- CoZnBr$_{4}$, two-dimensional (2D) nanosheet: WC (remark: doubtful: it includes the strain energy of another functional's geometry) mixing enthalpy ΔH$_{mix}$ with respect to CoBr$_{2}$ and ZnBr$_{2}$ in the same 2D structure 10.91 meV per atom
- Cu3Pt in Pm-3m: PBEsol lattice constant a 3.661 Å, crystal density 13.05 g/cm³, average nearest-neighbor distance 2.589 Å, minimum atomic pair distance r$_{min}$ 2.589 Å [experimental value: a = 3.682 Å (ordered Cu3Au type)]